DFT results

TiMo₃Ge₈ (Pm) by PET-OMAD-S (machine-learned potential) → energy of mixing ΔE_mix (reference states: TiGe₂ and MoGe₂, both in space group Pnma) 9.528 meV atom⁻¹